{"formula": "rhombohedral AsCl3", "sg": "R-3", "case": "under 6 GPa pressure", "xc": "DSH", "theoretical Eg [eV]": 5.0}
{"formula": "cubic CuMn2Se4", "sg": "Fd-3m", "case": "moments aligned in the same direction", "xc": "DFT (PBEsol)", "net magnetic moment μ [μ_B/atom]": 0.7}
{"formula": "monoclinic AuNCO", "sg": "Pm", "xc": "r2SCAN50", "lowest photon energy hν with α ≥ 10 μm⁻¹ [eV]": 3.923, "R at 589 nm [%]": 16.29, "real part of the complex refractive index at 589 nm": 2.354, "absorption index k at 589 nm": 0.000, "real part of the complex refractive index at 193 nm": 2.560, "absorption index k at 193 nm": 1.476}
{"formula": "VRuCoAg", "sg": "Pmmm", "xc": "PET-OMat-S (machine-learned potential)", "remark": "without LO-TO splitting", "highest Γ-point phonon frequency [cm^-1]": 247}
{"formula": "trigonal CdNi2Br6", "sg": "P-31m", "xc": "HSE06 hybrid DFT", "remark": "doubtful", "effective mass of electrons [mₑ]": 1.95}
{"formula": "AgSn2InTe4", "sg": "Cmmm", "xc": "PET-OMAD-S (machine-learned potential)", "energy relative to the P2/m ordering [meV/atom]": 3.229}
{"formula": "trigonal Fe2Ga2O5", "sg": "P-3m1", "case": "ferromagnetic", "xc": "r2SCAN+rVV10", "theoretical Eg [eV]": 0.0}
{"formula": "rhombohedral SnBi2PbO6", "sg": "R3", "xc": "MACE-MPA-0 (machine-learned potential)", "min. optical phonon freq. at Γ (imag. as negative) [cm^-1]": 35.75}
{"formula": "NaTiSe4", "sg": "P21/c", "xc": "r2SCAN meta-GGA", "theoretical Eg^dir [eV]": 1.124}
{"formula": "HfZr2SnTe8", "sg": "P2/m", "xc": "rVV10", "bulk elastic modulus [GPa]": 29}
{"formula": "hexagonal La2Pt8NiPd", "sg": "P63/mmc", "xc": "HISS", "N(E) within ~0.4 eV of EF [states/eV per atom]": 0.522}
{"formula": "trigonal ZrCo2Sb2", "sg": "P-3m1", "xc": "LAK", "N(E) within ~0.2 eV of EF [states/eV per atom]": 0.665}